First-principles data

r2SCAN predicts that Li3YAs2 in P-3m1 has a lowest optical phonon at the zone centre (negative if imaginary) of 129.8 cm⁻¹. r2SCAN gives beta-lithium aluminide (biaxially strained by +0.75% in the (110) plane) a calculated band gap of 0.00 eV. Experiment gives unstrained LiAl (NaTl type, Fd-3m) a band gap of 0 eV (metallic, no gap). PET-OMat-S (machine-learned potential) gives Ti₆IrBi in Pm3̄ (remark: without LO-TO splitting) a top optical phonon of 317 cm⁻¹. r2SCAN gives SiTe2 in I-42d (+1.6% uniaxial strain along [001]) (remark: without LO-TO splitting) a top optical phonon of 376 cm⁻¹. r2SCAN gives SrGeTa₂O₈ in C2/m (remark: without LO-TO splitting) a top optical phonon of 944 cm⁻¹. PBEsol gives Ca₂Mn₄N₂AsP in Amm2 (remark: not the ground state) a volume of 12.8 Å³ per atom. PET-OMAD-S (machine-learned potential) gives CsHSe in P2₁/m a lowest optical phonon at the zone centre (negative if imaginary) of 19.35 cm⁻¹. r2SCAN predicts that delafossite copper aluminum dioxide in R3̄m has a shear modulus (Hill average) of 89.26 GPa, a Young's modulus (Hill average) of 231.4 GPa, an elastic constant C11 of 322.3 GPa, an elastic constant C12 of 80.86 GPa, an elastic constant C13 of 89.73 GPa and an elastic constant C33 of 606.8 GPa.